Simulation summary

| Compound | Symmetry | System | Method | Result |
|---|---|---|---|---|
| wurtzite ZnO | - | N-H pair (N_O–H_i), q = 0 | r²SCAN | Bader charge of O (one atom 3.7 Å from the defect's centre) -1.27 e; Bader charge of O (one atom 3.8 Å from the defect's centre) -1.27 e |
| InGaZnO4 | P2/m | Al on Ga's site next to Hf on In's site, Ga and Zn ordered in rows, charge +1, on the In site with 6 O at 2.17 to 2.23 Å | r²SCAN | Bader charge of O (one atom 3.4 Å from the defect's centre) -1.38 e; Bader charge of O (one atom 3.9 Å from the defect's centre) -1.32 e; Bader charge of Ga (one atom 4.1 Å from the defect's centre) 1.89 e; Bader charge of O (mean over 2 atoms 4.3 Å from the defect's centre) -1.30 e; Bader charge of Zn (mean over 2 atoms 4.6 Å from the defect's centre) 1.33 e; Bader charge of O (one atom 5.9 Å from the defect's centre) -1.31 e |